[PET-OMAD-S (machine-learned potential)] In2TeS (Pmn2_1, No. 31), +2.4% axial strain in the [001] direction: cell volume per atom = 27.3 Å³/atom
[r2SCAN] Ca4HgO5 (I4/m, No. 87): cell volume per atom = 13.9 Å³/atom